Computed values

crystal & symmetry & case & method & result \\
\hline
Ti2CrCN2 & Immm & - & r2SCAN+rVV10 & mean density of states in a window of roughly ±0.2 eV centred on EF 0.215 states/eV per atom; DOS spin polarization near EF -35.26 %; maximum atom-resolved spin moment 2.307 μB \\
Hf5TiCN5 & Pm & neutral C antisite on the N site (site 4 of 5), 24-atom cell & r2SCAN meta-GGA & mean density of states in a window of roughly ±0.4 eV centred on EF 0.283 states/eV per atom \\
MgIn2SnO6 & R3 & - & HSE06 hybrid DFT & computed energy gap 3.50 eV \\
Ca2WO5(001) slab & C2 & 21.5 Å film & HSEsol & valence band maximum below the vacuum level 6.33 eV \\